PET-OMat-S (machine-learned potential) run on MoFeCo2P2 [P-62m], neutral Co-on-Fe antisite, 36-atom cell, from the pure elements finished: defect formation enthalpy ΔHf = 0.08 eV